Q: What does HSE06 ΔSCF on r²SCAN+rVV10 geometries give for a C atom (in a molecule with no bond to the surface; bonded to 3 F and C; one of 2 alike) of intact adsorbed hexafluoroacetylacetone (enol) on SiO₂ (amorphous, 4.1 surface OH per nm²) (coverage 0.69 per nm²) (remark: its lab check passed, but had no case like this; one small patch, and a learned potential made the glass; the surface is metastable, as it has a lower form)?
A: The BE(C 1s) relative to E_vac of the surface prior to adsorption (single-line experimental calibration) is 298.64 eV.